Computed values

| compound | symmetry | case | method | remark | energy of substitution [eV] |
|---|---|---|---|---|---|
| CdZn2S3 | P3m1 | substitutional Sb on the Cd site, 1/4 substitution | WC | - | 2.75 |
| Cd3Zn3S5Te | P3m1 | substitutional Al on the Zn site (site 1 of 3), 1/9 substitution | PET-OMat-S (machine-learned potential) | - | 0.09 |
| antiperovskite Sr3SnO | - | substitutional P on the Sn site, 1/7 substitution | PET-OMat-S (machine-learned potential) | - | 0.29 |
| Sn4S5Se3 | P3m1 | Al substituting for Sn (site 2 of 4), 1 in 12 | optB88-vdW | doubtful: it includes the strain energy of another functional's geometry | -1.05 |
| InGa5P6 | P3m1 | substitutional Cd on the Ga site (site 3 of 5), 1/15 substitution | DFT-LDA | doubtful: it includes the strain energy of another functional's geometry | 1.22 |
| Li2PbGeS4 | I-42m | substitutional Ga on the Ge site, 1/4 substitution | AM05 | - | 0.49 |
| ScAgP2S6 | P-31c | La substituting for Sc, 1 in 4 | r2SCAN+D3(BJ) | - | -0.32 |
| Sn3Si5Ge8 | Pmm2 | substitutional Sb on the Si site (site 3 of 4), 1/10 substitution | LAK | doubtful: it includes the strain energy of another functional's geometry | 0.67 |